DFT results

According to GW (G₀W₀@LDA), cubic ZrSrO3 (space group Pm-3m, #221) (at 5 GPa, started as Pm-3m) has a theoretical Eg of 5.3 eV.

At the PET-MAD-S 1.6+D3(BJ) (machine-learned potential) level, ordered Hg0.5Zn0.5S (space group R3m, #160) (at 2 GPa) shows a lowest optical phonon frequency at Γ (imaginary shown as negative) of 26.15 1/cm.

At the PBE level, zinc-blende Si0.5Ge0.5 (space group F-43m, #216) (remark: doubtful: it includes the strain energy of another functional's geometry) shows an E − E(Cm) of -7.72 meV atom⁻¹.

According to PBEsol, Ni2CoB3 (space group Amm2, #38) has a V/N of 8 A^3/atom.

At the MACE-MPA-0 (machine-learned potential) level, Al4P2AsSb (space group P-42m) (remark: without LO-TO splitting) shows a top zone-centre optical mode of 372 1/cm.

According to r2SCAN, ordered Sn0.3125Ge0.0625Si0.625 (space group P2, #3) (-1% biaxial strain in the (100) plane) has a maximum distance from Sn to its first-shell neighbors of 2.709 Å and an εzz (z normal to the (100) plane) of 0.802 %.

According to PBE+D3+U, MgTm (space group Pm-3m, #221) has a max. atomic spin moment ms of 1.382 Bohr magnetons.

At the SevenNet-0 (machine-learned potential) level, Zn2Li2NP (space group R3m, #160) shows a lowest optical phonon frequency at Γ (imaginary shown as negative) of 104.9 1/cm.